At the r²SCAN+rVV10 level, tetragonal AgRhF₄ in P4̄2₁m shows a calculated band gap of 1.12 eV.
At the hybrid DFT (HSE06) level, orthorhombic AgPb₂BS₄ in Amm2 shows a calculated band gap of 1.91 eV.
At the DFT (r2SCAN) level, rhombohedral Pt₂Sn₃Te₃ in R3̄ shows a calculated band gap of 0.00 eV.
At the r²SCAN+rVV10 level, monoclinic Ba₂CoAs₂ in C2/m shows a calculated band gap of 0.06 eV.
At the optB86b-vdW level, monoclinic Ho₂NBr₃ in C2/m (remark: 4f levels left out) shows a calculated band gap of 1.72 eV.
At the hybrid DFT (HSE06) level, rhombohedral PtGeI₆ in R3 shows a calculated band gap of 1.12 eV.
According to hybrid DFT (HSE06), LaBiO2Te in Cmcm has a calculated band gap of 1.62 eV.
According to hybrid DFT (HSE06), monoclinic KNaPtAs₂ in P2₁/c has a calculated band gap of 1.24 eV.
At the hybrid DFT (HSE06) level, cubic SrPt in Fm3̄m shows a calculated band gap of 0.41 eV.
At the HSEsol level, monoclinic ICl in P2₁/c shows a calculated band gap of 2.89 eV.
At the hybrid DFT (HSE06) level, rhombohedral NaCrTe₂ in R3̄m shows a calculated band gap of 0.69 eV.
According to hybrid DFT (HSE06), monoclinic Rb₄CO₂(C₂O₄)₂ in P2/m has a calculated band gap of 4.66 eV.
At the hybrid DFT (HSE06) level, tetragonal NaSn₂I₅ in I4/mcm shows a calculated band gap of 1.92 eV.
At the DD-RSH-CAM level, triclinic KClO₄·H₂O in P1 shows a calculated band gap of 11.28 eV.
At the hybrid DFT (HSE06) level, tetragonal Bi₃O₂Se₃ in I4/mmm shows a calculated band gap of 0.89 eV.
At the DFT (PBE) level, orthorhombic TbRhSn₂ in Cmcm (remark: 4f levels left out) shows a calculated band gap of 0.00 eV.
At the hybrid DFT (HSE06) level, orthorhombic BaCaSb in Pnma shows a calculated band gap of 0.00 eV.
At the hybrid DFT (HSE06) level, BaCuTe2 in P21/c shows a calculated band gap of 0.00 eV.
According to hybrid DFT (HSE06), orthorhombic Rb₂O₃(ClO₄) in Amm2 has a calculated band gap of 3.47 eV.
At the DFT (r2SCAN) level, cubic YRu in Pm3̄m shows a calculated band gap of 0.00 eV.
At the r²SCAN+rVV10 level, monoclinic CoPtTe₄ in C2/m shows a calculated band gap of 0.00 eV.
At the hybrid DFT (HSE06) level, hexagonal LaBr3 in P63/m shows a calculated band gap of 4.64 eV. When it is measured, the band gap is 5.3 eV.
At the HSEsol level, orthorhombic Cu₂HgHfTe₄ in Pma2 shows a calculated band gap of 1.86 eV.
At the an optimally tuned hybrid with spin-orbit coupling level, Li5CuS3 in P3m1 shows a calculated band gap of 3.88 eV.